Neutral H_i in rhombohedral graphite (carbon) [R-3m, no. 166] (under -0.75% of biaxial strain in the (0001) plane, 32-atom cell) was studied in LDA, where its calculated max. energy gap near EF equals 0.301 eV and its calculated energy of the lowest unoccupied state relative to the highest occupied state equals 0.000 eV. Experiment gives undoped C (phase not stated) a band gap of 5.3 eV.
Within GGA-PBEsol, Si substituting for P in VPO5 [C2/m] (1 in 4) is found to have a calculated max. energy gap near EF of 1.759 eV and a calculated energy of the lowest unoccupied state relative to the highest occupied state of 0.000 eV.
A neutral Ge-on-Sn antisite in SnGeSiN4 [P21/m] (28-atom cell) was studied in HSE06@PBE, where its calculated max. energy gap near EF equals 2.894 eV and its calculated energy of the lowest unoccupied state relative to the highest occupied state equals 2.894 eV.
Neutral Ge_i in germanium nitride [I-43d, no. 220] (28-atom cell) was studied in HSE, where its calculated max. energy gap near EF equals 1.131 eV and its calculated energy of the lowest unoccupied state relative to the highest occupied state equals 1.131 eV.
Within HSE06+D3(BJ)-ATM, Sn substituting for Ru in LaSc2RuO6 [R3] (1 in 4) is found to have a calculated max. energy gap near EF of 1.494 eV, a calculated energy of the lowest unoccupied state relative to the highest occupied state of 0.164 eV, a net spin magnetic moment per cell of 2 Bohr magnetons and a largest local spin magnetic moment μ_spin of 0.441 Bohr magnetons.
Cl_S in a sheet of SnSSe (14.3% Cl) was studied in PBE+D3, where its calculated max. energy gap near EF equals 1.006 eV and its calculated energy of the lowest unoccupied state relative to the highest occupied state equals 0.000 eV.
A neutral S vacancy (site 1 of 2) in 4H-ZnS [P63mc] (32-atom cell) was studied in LDA, where its calculated max. energy gap near EF equals 1.711 eV and its calculated energy of the lowest unoccupied state relative to the highest occupied state equals 1.711 eV. Experiment gives undoped ZnS (4H, P63mc) a band gap of 3.85 eV.
HfSnO4 [Cmmm, no. 65] was studied in GGA-PBE, where its calculated max. energy gap near EF equals 1.939 eV and its calculated energy of the lowest unoccupied state relative to the highest occupied state equals 1.939 eV.
A neutral Hf vacancy in Nb2HfO6 [P42/mnm] (36-atom cell) was studied in HSE, where its calculated max. energy gap near EF equals 2.340 eV and its calculated energy of the lowest unoccupied state relative to the highest occupied state equals 0.000 eV.
ordered CdSe0.5Te0.5 [R3m, no. 160] was studied in HSE06@PBE, where its calculated max. energy gap near EF equals 0.959 eV and its calculated energy of the lowest unoccupied state relative to the highest occupied state equals 0.959 eV.
Within HSE, LaScSi2O7 [C2, no. 5] is found to have a calculated max. energy gap near EF of 6.566 eV and a calculated energy of the lowest unoccupied state relative to the highest occupied state of 6.566 eV.
Within r²SCAN, P_C (next to 3 Si and 1 Ti) in TiSiC2 [R3m, no. 160] (12.5% P) is found to have a calculated max. energy gap near EF of 1.250 eV and a calculated energy of the lowest unoccupied state relative to the highest occupied state of 0.000 eV.
Neutral Hg_Cd (site 2 of 4) in ordered Cd0.8Hg0.2Se0.4Te0.6 [Imm2, no. 44] (30-atom cell) was studied in LAK, where its calculated max. energy gap near EF equals 0.624 eV and its calculated energy of the lowest unoccupied state relative to the highest occupied state equals 0.624 eV.
Within PBE+U, MnSe [R-3m] is found to have a calculated max. energy gap near EF of 1.591 eV and a calculated energy of the lowest unoccupied state relative to the highest occupied state of 1.591 eV. Measurements on MnSe (NaCl type, Fm-3m) find a band gap of 2.5 eV.
Within HSE06@PBE, ordered W0.5Mo0.5S1.75Te0.25 [P3m1, no. 156] is found to have a calculated max. energy gap near EF of 0.794 eV and a calculated energy of the lowest unoccupied state relative to the highest occupied state of 0.794 eV.
C_N (site 3 of 4) in ordered Ga0.75Al0.25N [P3m1, no. 156] (1 in 16) was studied in GGA-PBEsol, where its calculated max. energy gap near EF equals 1.876 eV and its calculated energy of the lowest unoccupied state relative to the highest occupied state equals 0.000 eV. Experimentally, Ga0.75Al0.25N (alloy) has an optical gap of 4.2 eV (film, nanostructure, 10 K, approximate absorption edge, waveguide layer in GaN quantum dot heterostructure, photoluminescence excitation).